formula  symmetry  system  method  remark  result  experiment
near-interface N vacancy in Si4O5N2/Si(001)  -  1.7 Å from interface 1 in a-Si4O5N2, coordinated by 3 Si  r2SCAN  one site in one model; the carrier is trapped on other atoms nearby; its rebonding leaves an atom further out short of a bond; the same calculation in HSE06 missed its lab check  trap energy E_T − E_V for the +1/0 transition, referenced to the Si valence band 0.35 eV  -
HfO2  Pca21  vacancy of O next to interstitial H, charge -3, at a 3-fold site of O, C1 symmetry, atom: the defect's H, with 3 Hf and 2 O as neighbours  r2SCAN  the structure may be metastable in r2SCAN  ω_E (stiffest axis, all other atoms clamped) 1859 cm^-1; second-highest vibrational wavenumber from the single-atom partial Hessian (all other atoms frozen) 1174 cm^-1; Einstein wavenumber along the softest principal axis (all other atoms fixed) 817 cm^-1  -
clean tetragonal W2N(001) with the β-Mo2N structure  -  ordered monolayer of the amine C18H39N (R-NH2 → RNH2*, R = octadecyl), surface density 5.46 molecules per nm², 1 in each cell  optB88-vdW on rev-vdW-DF2 geometries  not checked against measurements; the uncoated surface has a lower, rebuilt form  per-molecule reaction energy ΔE_r (from the uncoated surface and gaseous reactant, ΔE_r < 0 favorable) -3.30 eV  -
rutile GeO2  P42/mnm  Sb on Ge's site next to a vacancy of O, charge +1, atom: Sb with 5 O at 2.00 to 2.11 Å, part of the defect  PBEsol ΔSCF on r2SCAN geometries  such values missed their lab check, which had only other elements  ΔE_B(Sb 3d) relative to Sb_Ge (q = +1) -1.03 eV  -
Al3Ti  I4/mmm  free-standing 0.75 nm diameter [001] nanowire, D022 structure, 24 atoms per repeat, as Al18Ti6  r2SCAN  partly reconstructed from the ideal cut; magnetic here, unlike the bulk, perhaps spuriously  calculated band gap 0.11 eV  undoped Al3Ti (phase not stated): band gap = 0 eV (metallic, no gap)
amorphous Ta2O5 surface with OH at an areal density of 4.7 nm⁻²  -  surface O atom (bonded to 2 H and Ta; donating an H bond to O; 2.3 Å below the adsorbate-free surface's top heavy atom) beside the adsorbed product of the step O-H* + O-TaCl4* → (O)2TaCl3* + HCl (earlier: TaCl5 binds at O-H and loses Cl as HCl), adsorbed at a surface density of 0.79 × 10¹⁴ per cm²  r2SCAN ΔSCF on r2SCAN+rVV10 geometries  its lab check passed, but had no case like this; one small patch, and a learned potential made the glass; the surface is metastable, as it has a lower form; the product may have lower forms  O 1s binding energy (referenced to the vacuum level of the adsorbate-free surface, calibrated to one measured line) 538.75 eV; XPS chemical shift of O 1s from the substrate component 3.51 eV; initial-state term of ΔE_B(O 1s) relative to the substrate line 1.39 eV; final-state contribution to the O 1s core-level shift relative to the substrate peak 2.12 eV  -
gas-phase reaction of Ir(hfac)(CO)2 with NH3 to give IrH(hfac)(NH2)(CO)2  -  hfac: hexafluoroacetylacetonate  ωB97M-V//ωB97X-D3(BJ)  -  Eckart tunnelling factor κ at 100 °C for the highest TS 3.1; Eckart tunnelling factor κ at 200 °C for the highest TS 1.9; Eckart tunnelling factor κ at 300 °C for the highest TS 1.5; Eckart tunnelling factor κ at 400 °C for the highest TS 1.4  -
4H-SiC  P63mc  Mg on Si's site next to a vacancy of C, in its lowest form at each charge  r2SCAN  not checked against measurements  (0/-1) defect level above the top of the valence band 1.81 eV; pressure coefficient of the (0/-1) charge transition level with respect to the valence band edge 1 meV/GPa; pressure coefficient of the (0/-1) transition level relative to the conduction band, as depth below the CBM 1 meV/GPa  -